| Compound | Case | Method | d(N–N) at the saddle point for the bond being cleaved [Å] | Imaginary frequency of the transition state (magnitude, rigid slab) [cm^-1] | q_ads(TS), net Bader charge [e] | ΔZPE‡ (forward) [eV] |
|---|---|---|---|---|---|---|
| reaction N2H4* → 2 NH2* on Ru(0001) precovered with 2.0 tmm per nm² | 1.02 nm² cell, tmm: trimethylenemethane | rev-vdW-DF2 | 1.86 | 409 | -0.12 | -0.10 |
| surface step (CH3)2NNH2* → N(CH3)2* + NH2* on Rh (111) precovered by 1.9 (Cp) per nm² | A = 1.57 nm² | rev-vdW-DF2 | 1.95 | 259 | -0.07 | -0.09 |